DFT results

r²SCAN predicts that Li₂B₆O₉F₂ (Cc) has a single-crystal elastic constant C46 of -0.5 GPa.